adsorbate-free Mo (110) facet, surface Mo atom (bonded to 10 Mo, and to N of the adsorbate; 0.1 Å above the adsorbate-free surface's top heavy atom) beside reacted SiMe3(NMe2) (split into C4H12NSi (on Mo) and CH3 (on Mo)), 0.89 nm⁻² coverage; r2SCAN+rVV10 (remark: other products may be lower); length of the shortest molybdenum–molybdenum bond 2.70 Å; length of the longest molybdenum–molybdenum bond 3.21 Å; Mo–N bond length to the adsorbate 2.27 Å